{"compound": "BeZn4S5", "space_group": "I-4m2, no. 119", "method": "r²SCAN", "modulus of elasticity in shear [GPa]": 40, "modulus of elasticity [GPa]": 103}
{"compound": "1L-cadmium iodide/1L-HfSeS", "method": "r²SCAN+rVV10 with HSE06 band edges", "conduction band offset (CdI2 relative to HfSeS) [eV]": 1.18}
{"compound": "Bi2Pt2O7", "space_group": "Fd-3m", "method": "r²SCAN", "formation enthalpy [eV/atom]": -0.98}
{"compound": "F-43m NbRuSb(110) on F-43m AlSb(110)", "method": "r²SCAN+rVV10", "interface separation energy [J m-2]": 2.25, "closest atomic contact across the interface [Å]": 2.66, "interface dipole [eV]": 0.0720}
{"compound": "barium titanate–Ba0.5Sr0.5Hf0.25Ti0.75O3 heterointerface, (001) orientation, at the in-plane lattice constant of SrTiO3", "method": "a dielectric-dependent hybrid + SOC", "valence band offset (BaTiO3 relative to Ba0.5Sr0.5Hf0.25Ti0.75O3) [eV]": 0.518, "calculated energy gap of BaTiO3 [eV]": 3.20, "calculated energy gap of Ba0.5Sr0.5Hf0.25Ti0.75O3 [eV]": 3.63}
{"compound": "P-4m2 AlInP2(100) [zincblende (110)] on Fd-3m Si(110), fit 3", "method": "r²SCAN+rVV10 with HSE06 band edges", "valence band offset (AlInP2 relative to Si) [eV]": -0.571, "conduction band offset (AlInP2 relative to Si) [eV]": 0.500}
{"compound": "cubic magnesium selenide (100) with a cubic magnesium aluminate (110) overlayer", "method": "r²SCAN+rVV10", "interface separation energy [J m-2]": 1.18, "closest atomic contact across the interface [Å]": 1.94, "interface dipole [eV]": -0.255}
{"compound": "orthorhombic antiperovskite Ba3GeO(010) with a bcc sodium(110) overlayer", "method": "r²SCAN+rVV10", "closest atomic contact across the interface [Å]": 2.38, "interface dipole [eV]": 1.26}
{"compound": "α-BaCu2S2(100)/cubic calcium selenide (100) heterostructure", "method": "r²SCAN+rVV10 with HSE06 band edges", "valence band offset (BaCu2S2 relative to CaSe) [eV]": 0.356, "conduction band offset (BaCu2S2 relative to CaSe) [eV]": -0.459}
{"compound": "V(110) on ZrO2(−111) (baddeleyite structure)", "method": "r²SCAN+rVV10", "interfacial distance [Å]": 1.28}
{"compound": "cubic lanthanum phosphide (100) with a hexagonal lithium phosphide (0001) overlayer", "method": "r²SCAN+rVV10", "interface separation energy [J m-2]": 0.639, "closest atomic contact across the interface [Å]": 2.46, "interface dipole [eV]": -0.742}
{"compound": "cubic magnesium stannide (111) with a tetragonal Mo3B2(110) overlayer", "method": "r²SCAN+rVV10", "remark": "this method failed a lab check: work of separation", "interface separation energy [J m-2]": 2.19}